tetragonal VO2 (P42/m), bands: r2scan, kelvin: 600 | r²SCAN+DMFT on the frontier bands at 600 K | instantaneous local magnetic moment along one axis from DMFT on the frontier bands: 1 μB